DFT-r2SCAN predicts that a magnesium dopant on a hafnium site (Mg_Hf) in monoclinic HfO₂ (charge 0, C1 symmetry, atom: the defect's Mg, with 7 O as neighbours) has an Einstein frequency along the stiffest axis (all other atoms fixed) of 386 1/cm, a single-atom vibrational frequency along the axis of intermediate stiffness with all other atoms frozen of 279 1/cm and an Einstein wavenumber along the softest principal axis (all other atoms fixed) of 270 1/cm.

DFT-r2SCAN gives a hydrogen–phosphorus defect pair (Hᵢ–P_Si) in orthorhombic Si₂N₂O (space group Cmc2₁, No. 36) (charge 0, C1 symmetry, atom: the defect's H, with 1 P as neighbours) an Einstein frequency along the stiffest axis (all other atoms fixed) of 2305 1/cm, a single-atom vibrational frequency along the axis of intermediate stiffness with all other atoms frozen of 1380 1/cm and an Einstein wavenumber along the softest principal axis (all other atoms fixed) of 1221 1/cm.

DFT-r2SCAN predicts that Mg on Si's site next to N on O's site in α-quartz SiO2 (space group P3221) (charge +2, C1 symmetry, atom: the defect's N, with 2 O as neighbours) has an Einstein frequency along the stiffest axis (all other atoms fixed) of 950 1/cm, a single-atom vibrational frequency along the axis of intermediate stiffness with all other atoms frozen of 462 1/cm and an Einstein wavenumber along the softest principal axis (all other atoms fixed) of 258 1/cm.

DFT-r2SCAN gives B on Si's site next to F on C's site in 4H-SiC (space group P63mc) (4H polytype, charge 0, Cs symmetry, atom: the defect's F, with 1 Si as neighbours) an Einstein frequency along the stiffest axis (all other atoms fixed) of 590 1/cm, a single-atom vibrational frequency along the axis of intermediate stiffness with all other atoms frozen of 284 1/cm and an Einstein wavenumber along the softest principal axis (all other atoms fixed) of 231 1/cm.

DFT-r2SCAN gives a nitrogen–silicon defect pair (Nᵢ–Si_Ga) in wurtzite GaN (charge 0, Cs symmetry, atom: the defect's N, with 1 N, 1 Si and 1 Ga as neighbours) an Einstein frequency along the stiffest axis (all other atoms fixed) of 986 1/cm, a single-atom vibrational frequency along the axis of intermediate stiffness with all other atoms frozen of 783 1/cm and an Einstein wavenumber along the softest principal axis (all other atoms fixed) of 314 1/cm.

RPBE at r2SCAN's lattice gives a silicon–arsenic defect pair (Siᵢ–As_Si) in diamond cubic Si (space group Fd3̄m, No. 227) (charge +1, C1 but nearly Cs symmetry, atom: the defect's Si, with 6 Si and 1 As as neighbours) (remark: the structure may be metastable in r2SCAN; further local modes may be missing) an Einstein wavenumber ν̃_E in the stiffest direction with the remaining atoms held fixed (supercell of 64 sites, one k-point) of 348 1/cm.

HSE06 at r2SCAN's lattice predicts that a zirconium–oxygen defect pair (Zr_Al–O_N) in wurtzite AlN (charge 0, Cs symmetry, atom: the defect's O, with 3 Al and 1 Zr as neighbours) (remark: the ground state's spin is unsure) has an Einstein frequency along the stiffest axis (all other atoms fixed) of 596 1/cm.

DFT-r2SCAN gives interstitial H in rutile TiO2 (space group P42/mnm) (charge +1, Cs symmetry, atom: the defect's H, with 1 O and 1 Ti as neighbours) (remark: the perfect host has unstable modes in r2SCAN) an Einstein frequency along the stiffest axis (all other atoms fixed) of 3426 1/cm, a single-atom vibrational frequency along the axis of intermediate stiffness with all other atoms frozen of 1029 1/cm and an Einstein wavenumber along the softest principal axis (all other atoms fixed) of 722 1/cm.

DFT-r2SCAN predicts that a nitrogen–carbon defect pair (N_O–C_Al) in corundum (Al₂O₃) (charge 0, C1 symmetry, atom: the defect's N, with 1 C and 3 Al as neighbours) has an Einstein frequency along the stiffest axis (all other atoms fixed) of 1074 1/cm, a single-atom vibrational frequency along the axis of intermediate stiffness with all other atoms frozen of 701 1/cm and an Einstein wavenumber along the softest principal axis (all other atoms fixed) of 502 1/cm.

DFT-r2SCAN predicts that a hydrogen–titanium defect pair (Hᵢ–Ti_Hf) in zircon-type HfSiO₄ (charge +1, C1 symmetry, atom: the defect's H, with 1 O as neighbours) has an Einstein frequency along the stiffest axis (all other atoms fixed) of 3272 1/cm, a single-atom vibrational frequency along the axis of intermediate stiffness with all other atoms frozen of 1118 1/cm and an Einstein wavenumber along the softest principal axis (all other atoms fixed) of 723 1/cm.

DFT-r2SCAN gives a hydrogen–vacancy defect pair (Hᵢ–V_As) in CuAu-I ordered InGaAs₂ (space group P4̄m2, No. 115) (In and Ga in alternate (001) planes (the real alloy is mostly random), charge 0, Cs symmetry, atom: the defect's H, with 1 Ga as neighbours) (remark: the structure may be metastable in r2SCAN) an Einstein frequency along the stiffest axis (all other atoms fixed) of 1869 1/cm, a single-atom vibrational frequency along the axis of intermediate stiffness with all other atoms frozen of 506 1/cm and an Einstein wavenumber along the softest principal axis (all other atoms fixed) of 483 1/cm.

DFT-r2SCAN gives a vacancy–oxygen defect pair (V_N–O_N) in β-Si₃N₄ (charge 0, C1 but nearly Cs symmetry, atom: the defect's O, with 2 Si as neighbours) an Einstein frequency along the stiffest axis (all other atoms fixed) of 829 1/cm, a single-atom vibrational frequency along the axis of intermediate stiffness with all other atoms frozen of 543 1/cm and an Einstein wavenumber along the softest principal axis (all other atoms fixed) of 352 1/cm.

DFT-r2SCAN predicts that a hydrogen–hydrogen defect pair (Hᵢ–Hᵢ) in wurtzite ZnO (charge 0, C3v symmetry, atom: the other of the defect's two H, with 1 H as neighbours) has an Einstein frequency along the stiffest axis (all other atoms fixed) of 3085 1/cm, a single-atom vibrational frequency along the axis of intermediate stiffness with all other atoms frozen of 579 1/cm and an Einstein wavenumber along the softest principal axis (all other atoms fixed) of 575 1/cm.

DFT-r2SCAN predicts that a hydrogen–hydrogen defect pair (Hᵢ–Hᵢ) in m-ZrO₂ (charge 0, C1 symmetry, atom: one of the defect's two H, with 1 H and 1 Zr as neighbours) has an Einstein frequency along the stiffest axis (all other atoms fixed) of 3096 1/cm, a single-atom vibrational frequency along the axis of intermediate stiffness with all other atoms frozen of 1029 1/cm and an Einstein wavenumber along the softest principal axis (all other atoms fixed) of 453 1/cm.